Fe2Co3Pt [#65] / EAM (force field) (remark: without LO-TO splitting) / ω_max(Γ) 319 cm^-1